First-principles data

tetragonal AgCaAs (P4/nmm, #129) by r²SCAN => electron mass (in the ab plane) 0.056 m_e, electron mass (along c) 0.16 m_e
orthorhombic Ag₂LaSbSe₄ (Imma, #74) by r²SCAN+rVV10 => electron mass (along b) 0.21 m_e, electron mass (along c) 0.24 m_e, electron mass (along a) 0.26 m_e